Computed values

Formula; Symmetry; System; Functional; Remark; Result; experimental value
Ag1 Cu1 Ga2 Se4; I-4; at 3 GPa; RPBE; -; calculated smallest valence-to-conduction band gap at the same k-point 0.391 eV; -
cadmium(II) selenide; P3221; -; HSE06@PBE; -; calculated smallest valence-to-conduction band gap at the same k-point 1.159 eV; CdSe (wurtzite, P63mc): band gap 1.73 eV (at Γ)
Bi1 Ga2 P1; R3m; -; LDA; -; N(E) within ~0.2 eV of E_F 0.129 states/eV per atom; -
δ′-NbN; P63/mmc; +3% biaxial strain in the (0001) plane, other dimensions held; r2SCAN; without LO-TO splitting; top zone-centre optical mode 615 cm^-1; -
Cd2 Hg1 S3; P3m1; -; LDA; doubtful: the gap is so narrow that the bands may be inverted; directionally averaged hole effective mass (harmonic mean) 0.081 mₑ; -
Al8 Cr3 Li1 O17; Cm; -; r2SCAN; -; magnetic moment per atom 0.10 μB per atom; -
As1 In4 P2 Sb1; P-4m2; at 2 GPa; PBEsol; -; calculated band-gap energy 0.00 eV; -
Bi1 H2 O4 Y1; Pm; -; HSE06; -; calculated band-gap energy 3.79 eV; -